Calculated properties

Within r²SCAN, an O atom (bonded to 2 Ga and 1 Zn; 2.48 Å from the defect) at an O vacancy (charge 0; the missing O was bonded to 1 In, 1 Ga and 2 Zn; nearest metals In at 1.5 Å, Ga at 1.8 Å, Zn at 2.2 Å, Zn at 2.7 Å and Ga at 3.5 Å) in a-InGaZnO4 cooled at a rate of 3 × 10¹² K/s (remark: not checked against measurements; a learned potential made the glass; includes a lasting rearrangement of the glass; with the core hole its sign may differ) is found to have an initial-state O 1s binding-energy shift (relative to its element's mean in the defect-free film) of 0.22 eV and an initial-state O 1s binding-energy shift (relative to the same atom without the defect) of 0.03 eV.